First-principles data

trigonal Ta₂WVS₈ [P3m1], neutral tantalum vacancy (site 2 of 2), 36-atom supercell
functional: r2SCAN+D3(BJ)
remark: doubtful
net spin moment of the cell: 3.067 μB

MgV2O4 [Imma], Sb substituting for Mg, 1 in 4
functional: BEEF-vdW
remark: doubtful: it includes the strain energy of another functional's geometry
substitution energy: 6.08 eV

rhombohedral InGaAl₅P₇ [R3m], neutral phosphorus vacancy (site 4 of 7), 42-atom supercell, referenced to the pure elements
functional: HSE
remark: doubtful: it includes the strain energy of another functional's geometry
formation energy: 4.79 eV

rhombohedral PtNi₃O₆ [R3], neutral platinum-on-nickel antisite defect (site 2 of 3), 40-atom supercell
functional: GGA-PBEsol
remark: doubtful: the moment doesn't fit the electron count, so bands are partly filled on this k-mesh
calculated gap between filled and empty levels: 0.000 eV

tetragonal BaAg₆P₂ [P4/mmm]
functional: r2SCAN+SOC
density of states within about 0.4 eV of the Fermi level: 0.230 states/eV per atom

tetragonal WAl [P4/nmm]
functional: r2SCAN+SOC
density of states within about 0.2 eV of the Fermi level: 0.438 states/eV per atom
mean Fermi velocity: 4.509 10⁵ m/s

SnSb3 [Pmm2], Bi substituting for Sb (next to 2 Sb and 4 Sn), 1 in 24
functional: AM05
remark: doubtful: it includes the strain energy of another functional's geometry
substitution energy: 0.39 eV

monoclinic boron disulfide [P2₁/c], zinc substituting for boron (site 2 of 2), 1-in-8 replacement
functional: mBEEF
remark: doubtful: it includes the strain energy of another functional's geometry
substitution energy: 1.43 eV

monoclinic Zr₄I₈BrCl₃ [Cm]
functional: MACE-MPA-0 (machine-learned potential)
remark: doubtful: it includes the strain energy of another functional's geometry
energy of mixing from ZrI2Cl and ZrI2Br in the Amm2 structure: -0.277 meV/atom

cubic Nb₂WMo(110) slab [Fm3̄m], 6.8 Å thick layer
functional: GGA-PBEsol
work function: 4.71 eV

BaPbHgO2Br2 [Cm], (010) surface, 6.2 Å film
functional: r²SCAN
surface energy: 0.41 J/m2

rhombohedral La₃Y₂ [R3̄m]
functional: r2SCAN+SOC
density of states within about 0.2 eV of the Fermi level: 1.386 states/eV per atom

tetragonal NiAl₄ [I4/mmm], neutral nickel-on-aluminum antisite defect (13-fold site), 45-atom host supercell, Al-rich regime
functional: r²SCAN
remark: doubtful
formation energy: 0.98 eV

monoclinic ZrTaTiWC₄ [Cm]
functional: r²SCAN
density: 10.34 g/cm³
mean distance to the nearest neighbour: 2.183 Å
lattice constant a: 10.46 Å
lattice constant b: 3.152 Å
lattice constant c: 5.463 Å
β of the conventional cell: 100.1 °

Pt6Ge3Si [Amm2], (010) surface, 3.5 Å film
functional: GGA-PBEsol
ionization energy: 5.00 eV

monoclinic Ga₆AlAs₇ [C2], neutral gallium-on-arsenic antisite defect (site 1 of 4), 56-atom supercell, referenced to the pure elements
functional: SevenNet-0+D3(BJ) (machine-learned potential)
formation energy: 1.46 eV